| Crystal | Case | Method | Remark | Participation of the named motion in the band [%] |
|---|---|---|---|---|
| α-cristobalite SiO2(101) with 4.9 Si-CH3 per nm² | band of the rock of CH3 bonded to Si (mixed with the motion of the slab's own bonds; 16 modes per cell), A_cell = 1.6 nm² | r2SCAN+rVV10 | less sure, as it couples to atoms that were held | 69 |